Simulation summary

RPBE predicts that diffusion of the F interstitial or interstitialcy along the Σ5 (310)[001] symmetric tilt grain boundary in rock-salt TiN (remark: not checked against measurements) has a defect formation energy at the boundary minus that of the same defect in bulk TiN of -5.04 eV.